Q: What does DFT-r2SCAN give for tetragonal copper aluminum dioxide (#131)?
A: The total magnetic moment per atom is 0.00 μ_B/atom.

Q: What does DFT-HSE06 give for cubic Ba$_{2}$CaMoO$_{6}$ (#225)?
A: The calculated E$_{g}$ is 3.46 eV.

Task: estimate the DFT-r2SCAN result for monoclinic Ba$_{2}$BiO$_{4}$ (#12) (without spin polarization).
Answer: formation energy per atom -2.23 eV per atom

Task: estimate the r²SCAN+U result for orthorhombic CsMnHfF$_{7}$ (#38).
Answer: calculated E$_{g}$ 4.05 eV

Task: estimate the DFT-r2SCAN result for ReCoNi4 (P-6).
Answer: maximum local magnetic moment 1.60 Bohr magnetons, μ$_{0M}$ 0.00 T, abs((N_↑ − N_↓)/(N_↑ + N_↓)) at E$_{F}$ 0.0 % and ferromagnetic stabilization energy relative to the lowest competing magnetic order -36.9 meV per magnetic atom

Q: What does DD-r²SCANH with spin-orbit coupling give for TaOI3 (C2/m)?
A: The calculated E$_{g}$ is 2.10 eV.

Q: What does DFT-HSE06 give for tetragonal potassium tellurate(VI) (#139)?
A: The calculated E$_{g}$ is 3.10 eV.

Q: What does HSEsol give for cubic In$_{2}$ZrBr$_{6}$ (#225)?
A: The calculated E$_{g}$ is 3.30 eV.

Q: What does r²SCAN+rVV10 give for cubic potassium trichloronickelate(II) (#221)?
A: The formation energy per atom is -1.57 eV per atom.

Q: What does DFT-r2SCAN give for monoclinic Li$_{5}$Cu$_{3}$Re$_{8}$O$_{32}$ (#10)?
A: The total magnetic moment per atom is 0.00 μ_B/atom.

Q: What does DFT-HSE06 give for monoclinic aluminum orthoniobate?
A: The calculated E$_{g}$ is 5.12 eV.

Q: What does DFT-r2SCAN give for VWMo (Fmm2)?
A: The density is 12.26 g/cm³, the cohesive energy is 6.17 eV per atom and the D(E$_{F}$) is 0.52 per eV per atom.